Calculated properties

| Formula | Symmetry | Theory | Bulk modulus [GPa] |
|---|---|---|---|
| GaIrMg₂ | P6₃/mmc, No. 194 | r2SCAN meta-GGA | 104 |